DFT results

diamond cubic Si (Fd-3m), Sc on Si's site, net spin 0 μB at charge +1 and 1 μB at charge 0, in a metastable form at charge +1
functional: DD-r2SCAN
remark: one charge would lose its carrier to a band; other motions may carry the capture; the carrier changes its orbital on the way; from an extrapolated curve; such barriers missed their lab check, and real ones can be far lower
Marcus barrier for electron capture in charge state +1: 0.99 eV